crystal; symmetry; theory; remark; result
triclinic Zn₂Cd₂SeS₃; No. 1; r2SCAN; -; hole effective mass (harmonic mean over directions) 0.442 m₀
trigonal Y₂S₂Te; No. 164; r2SCAN; -; hole effective mass (harmonic mean over directions) 0.410 m₀
tetragonal B₂NP; No. 122; GFN1-xTB (tight binding); -; "hole effective mass (harmonic mean over directions) 1.415 m₀; Voigt–Reuss–Hill shear modulus 205.2 GPa; Hill Young's modulus E_H 480.5 GPa; elastic modulus C11 462.4 GPa; elastic modulus C12 133.1 GPa"
rhombohedral Pb₃MgS₄; No. 166; r2SCAN; -; hole effective mass (harmonic mean over directions) 0.214 m₀
monoclinic SbAsV₂O₈; No. 3; LDA; -; hole effective mass (harmonic mean over directions) 1.325 m₀
trigonal GaAlAsSb; No. 156; LDA; -; hole effective mass (harmonic mean over directions) 0.139 m₀
tetragonal Li₂TlAlSe₄; No. 82; PBEsol+D3(BJ); -; hole effective mass (harmonic mean over directions) 0.469 m₀
orthorhombic TaNb₂N₅; No. 36; r2SCAN; -; "hole effective mass (harmonic mean over directions) 0.566 m₀; maximum phonon frequency at Γ (simulation cell) 857.9 cm-1; E_mix (ref. Ta₃N₅ and Nb₃N₅, both Cmcm) 2.085 meV per atom"
Sn2Ge2STeSe2; Pm; r2SCAN; -; hole effective mass (harmonic mean over directions) 1.376 m₀
In4TeSe2S; Pm; LDA; -; hole effective mass (harmonic mean over directions) 0.119 m₀
tetragonal Au₂Cu₂TiS₄; No. 121; PBEsol; doubtful; hole effective mass (harmonic mean over directions) 0.971 m₀
monoclinic YHSe₂; No. 11; GLLB-SC; -; hole effective mass (harmonic mean over directions) 0.634 m₀
orthorhombic BaCd₂O₃; No. 71; AM05; doubtful; hole effective mass (harmonic mean over directions) 0.853 m₀
Al3P2As; Pmn21; r2SCAN; -; hole effective mass (harmonic mean over directions) 0.409 m₀
hexagonal Ca₃NSb; No. 194; r2SCAN; -; hole effective mass (harmonic mean over directions) 0.224 m₀
monoclinic LaAuS₂; No. 12; LDA; -; hole effective mass (harmonic mean over directions) 0.856 m₀
tetragonal KNaS; No. 129; mBEEF; doubtful; hole effective mass (harmonic mean over directions) 3.114 m₀
CsNaCdSe2; I-4m2; BLYP; -; hole effective mass (harmonic mean over directions) 0.716 m₀
rhombohedral Ga₄Al₃As₇; No. 160; r2SCAN; -; hole effective mass (harmonic mean over directions) 0.197 m₀
rhombohedral Ga₃Al₂As₄Sb; No. 160; TM; doubtful: the cell isn't fully relaxed; hole effective mass (harmonic mean over directions) 0.169 m₀
Rb4SnGe3Sb2Bi2; Cm; HISS; -; "hole effective mass (harmonic mean over directions) 0.280 m₀; E_mix (ref. Rb₂Sn₂SbBi and Rb₂Ge₂SbBi, both P3m1) 10.74 meV per atom"
orthorhombic Zn₃Se₂Te; No. 44; r2SCAN; -; hole effective mass (harmonic mean over directions) 0.269 m₀
rhombohedral CdInPTe; No. 160; r2SCAN; doubtful: the gap is so narrow that the bands may be inverted; hole effective mass (harmonic mean over directions) 0.109 m₀
tetragonal HfSeH₂; No. 107; PBEsol; doubtful: the gap is so narrow that the bands may be inverted; hole effective mass (harmonic mean over directions) 0.332 m₀
rhombohedral In₂GaAl₂P₅; No. 160; PBEsol; -; "hole effective mass (harmonic mean over directions) 0.245 m₀; Voigt–Reuss–Hill shear modulus 40.14 GPa; Hill Young's modulus E_H 102.6 GPa; elastic modulus C11 136.9 GPa; elastic modulus C12 49.66 GPa"
trigonal Zn₂Al₂Se₃Te₂; No. 164; rVV10; doubtful: two programs disagree under rVV10; hole effective mass (harmonic mean over directions) 0.630 m₀
monoclinic NaLiZrSe₃; No. 12; r2SCAN; -; "hole effective mass (harmonic mean over directions) 0.448 m₀; maximum phonon frequency at Γ (simulation cell) 278.2 cm-1; E_mix (ref. Na₂ZrSe₃ and Li₂ZrSe₃, both C2/m) 3.321 meV per atom"
monoclinic La₂B₂O₄SeS; No. 8; r²SCAN+D3(BJ); -; hole effective mass (harmonic mean over directions) 0.543 m₀
monoclinic Al₂InB₂As₅; No. 8; PBEsol; doubtful: the gap is so narrow that the bands may be inverted; hole effective mass (harmonic mean over directions) 0.290 m₀
cubic K₂LiSb; No. 216; TASK; -; hole effective mass (harmonic mean over directions) 0.654 m₀
monoclinic Mg₅S₃Se₂; No. 8; BLYP; doubtful; hole effective mass (harmonic mean over directions) 1.056 m₀
tetragonal AgZnNO₄; No. 82; r2SCAN; -; hole effective mass (harmonic mean over directions) 3.145 m₀